DFT results

Crystal & System & Method & Remark & Result \\
\hline
α-cristobalite SiO₂(101) with a single-silanol density of 4.9 nm⁻² & band of the bend of CH bonded to two C and Hf (mixed with the C-C stretch of CH bonded to two C and Hf; the 2nd highest in wavenumber of 7 such; 2 modes per cell) at the reacting site after the step O-H* + Hf(MeCp)2Me(OMe) → O-Hf(MeCp)Me(OMe)* + MeCpH, slab model with a cell area of 1.6 nm² & DFT-PBEsol & such values missed their lab check in r2SCAN+rVV10; the product may have lower forms & intensity-weighted average harmonic wavenumber 1225 1/cm \\
amorphous InGaZnO₄ with a surface OH density of 6.9 nm⁻² & band of the antisymmetric W-F stretch of F bonded to W (the higher in wavenumber of 2 such; one mode per cell) at the reacting site before the step O-WF5* + H2O → O-WF4(OH)* + HF (earlier: WF6 binds at O-H and loses F as HF), slab model with a cell area of 1.2 nm² & r2SCAN+rVV10 & such values missed their lab check in r2SCAN+rVV10; one small patch, and a learned potential made the glass; less sure, as it couples to atoms that were held & harmonic vibrational frequency 592 1/cm; ω_harm (D in place of H) 589 1/cm \\